crystal & symmetry & case & theory & remark & result \\
\hline
bixbyite In2O3 & Ia-3 & Os_In, at the In site with 6 O neighbors (average distance 2.18 Å), spin moment 3 μB in the +2 charge state and 2 μB in the +1 charge state & r2SCAN & this method missed its lab check & (+1/+2) defect level above the top of the valence band 1.57 eV; (+1/+2) defect level below the bottom of the conduction band 0.10 eV \\
α-cristobalite SiO2(101) surface with 4.9 single silanol groups per nm² & - & band of the O-H stretch of hydrogen-bonded OH bonded to Si (the higher in wavenumber of 2 such; one mode per cell) at the reacting site before the step O-Ru(C5H5)(CO)2* + H2O → O-Ru(OH)(CO)2* + CpH (earlier: RuCpEt(CO)2 binds at O-H and loses Et as C2H6), cell area 1.6 nm² & r2SCAN+rVV10 & such values missed their lab check in r2SCAN+rVV10 & harm. freq. 3625 cm⁻¹; vibrational wavenumber in the harmonic approximation with hydrogen exchanged for deuterium 2641 cm⁻¹ \\
a-Si3N4 surface model with NH2 and NH terminations (areal densities of 4.3 and 4.3 nm⁻², respectively) & - & band of the antisymmetric Si-C stretch of CH3 bonded to Si (mixed with the antisymmetric Si-N stretch of N bonded to three Si; the higher in wavenumber of 2 such; one mode per cell) at the reacting site after the step N-H* + SiMe3(NMe2) → N-SiMe3* + HNMe2, cell area 1.2 nm² & PBEsol & one small patch, and a learned potential made the glass; the product may have lower forms & average bond length for the stretching mode 1.878 Å \\
[Sn(NH2OH)2(H2O)2]²⁺ complex in water & - & distorted seesaw, singlet, ligand bound by 2 O on N, protonated at amine N ×2; ligand, in any protonation state: hydroxylamine & ωB97M-V/SMD//B3LYP-D4 with no outer waters & - & lowest Wiberg bond order from Sn to the ligand's O on N 0.47; highest Wiberg bond order from Sn to the ligand's O on N 0.50; smallest Wiberg bond order among the Sn–OH2 bonds 0.20; maximum tin–water bond order (Wiberg) 0.25 \\